Simulation summary

According to r2SCAN, ZrAuZn₂ in No. 225 has a D_calc of 10.57 g/cm^3, an energy relative to competing phases of 104 meV/atom, a cohesive energy E_c of 3.32 eV per atom and a DOS at the Fermi level of 0.47 per eV per atom.
According to r2SCAN, Ti2Ga3 in P4/m has a D_calc of 6.54 g/cm^3, an energy relative to competing phases of -6 meV/atom, a cohesive energy E_c of 4.08 eV per atom and a DOS at the Fermi level of 0.52 per eV per atom.